Task: estimate the r²SCAN result for a single Ge impurity atom in glassy SiOₓ with x = 1.5 (averaged over cells with only the lowest-energy site of each counted) (remark: not checked against measurements; the glass is a bond-switching model; charge or spin leaves the guest in some cells).
Answer: (0/+) level relative to the valence band maximum 0.38 eV